Within HSE06 ΔSCF on r2SCAN+rVV10 geometries, a C atom (bonded to 3 H and N; one of 6 alike) of intact adsorbed Ga(NMe2)3 on hydroxylated α-Al2O3(0001) surface with 15.3 bridging OH groups per nm² (coverage 0.73 per nm²) (remark: its lab check passed, but had no case like this) is found to have an EB(C 1s) (adsorbate-free surface E_vac = 0, calibrated to one experimental line) of 289.79 eV.
Within r2SCAN ΔSCF on r2SCAN+rVV10 geometries, a C atom (in C4H10AlO; bonded to H, O and 2 C) of reacted AlMe2(OiPr) (split into C4H10AlO (on Hf and O) and CH3 (on Hf)) on pristine (001) facet of m-HfO2 (coverage 0.95 per nm²) (remark: its lab check passed, but had no case like this; the surface is metastable, as it has a lower form; other products may be lower) is found to have an EB(C 1s) (adsorbate-free surface E_vac = 0, calibrated to one experimental line) of 291.95 eV.
Within HSE06 ΔSCF on r2SCAN+rVV10 geometries, a C atom (in C6H10; bonded to 2 H and 2 C; one of 2 alike) of reacted 3-hexyne (turned into C7H13 (with CH3 from the slab, on Si)) on a-SiO2 terminated by OSi(CH3)3 (2.1 nm⁻²) and OH (2.1 nm⁻²) (coverage 0.69 per nm²) (remark: its lab check passed, but had no case like this; one small patch, and a learned potential made the glass; the surface is metastable, as it has a lower form; other products may be lower) is found to have an EB(C 1s) (adsorbate-free surface E_vac = 0, calibrated to one experimental line) of 289.60 eV.
A C atom (bonded to 2 H, C and Si) of intact adsorbed (3-aminopropyl)triethoxysilane on bare Mo(110) (coverage 0.65 per nm²) was studied in PBEsol ΔSCF on r2SCAN+rVV10 geometries (remark: its lab check passed, but had no case like this), where its BE(C 1s) relative to the Fermi edge with single-line experimental calibration equals 284.85 eV.